{"compound": "AlAs (aluminum arsenide)", "space_group": "F-43m", "system": "Mg_Al substitutional defect at a 90° Shockley partial with As core, Burgers vector 1/6⟨112⟩, line along ⟨110⟩, glide plane (111), core structure: glide set, with the double-period reconstruction, one defect per 16.1 Å of line", "method": "r²SCAN", "distance from Mg to its nearest atom (at the core, charge -1) [Å]": 2.56, "Löwdin charge of Mg (at the core, charge -1) [e]": 1.44, "distance of its best site from the core's centre (charge -1) [Å]": 0.8, "excess Voronoi volume of its best site in the clean core (charge -1) [%]": 2.6}